{"compound": "C-type yttria", "system": "tin on the yttrium site (SnY), most stable geometry for each charge state", "method": "r²SCAN", "remark": "not checked against measurements", "defect relaxation volume in charge state -1 at EF = E_VBM [Å³]": 7.2, "relaxation volume (charge state -1, electron reservoir at the CBM) [Å³]": 2.9, "slope of defect formation energy vs. (001) biaxial tensile strain, charge state -1, Fermi level at VBM [meV/%]": -67, "rate of change of the formation energy with uniaxial-stress tensile strain along [110], q = -1, Fermi energy at the valence band edge, lowest value over orientations [meV/%]": -30, "upper limit over orientations of the formation energy vs. tensile strain slope, uniaxial stress along [110], charge -1, Fermi energy at the valence band edge [meV/%]": -24}
{"compound": "theta-aluminum oxide", "space_group": "C2/m, no. 12", "system": "fluorine–nitrogen defect pair (FO–NO), most stable geometry for each charge state", "method": "HSE", "remark": "not checked against measurements", "defect relaxation volume in charge state +1 at EF = E_VBM [Å³]": 4.2, "relaxation volume (charge state +1, electron reservoir at the CBM) [Å³]": 11.4}
{"compound": "InGaZnO4 (IGZO)", "space_group": "P2/m, no. 10", "system": "hydrogen–oxygen defect pair (H_i–O_i), ordered cation distribution, stable (not metastable) configuration for each charge state", "method": "r²SCAN", "remark": "the pair may not be bound; not checked against measurements", "defect relaxation volume in charge state +2 at EF = E_VBM [Å³]": 21.8, "relaxation volume (charge state +2, electron reservoir at the CBM) [Å³]": 28.1}
{"compound": "monoclinic hafnia", "system": "hydrogen in an interstitial position (H_i), at the lowest point of the migration energy curve", "method": "GGA-PBEsol", "remark": "a rival form or path lies close; not checked against measurements", "defect relaxation volume in charge state +1 at EF = E_VBM [Å³]": -0.6, "relaxation volume (charge state +1, electron reservoir at the CBM) [Å³]": 0.9}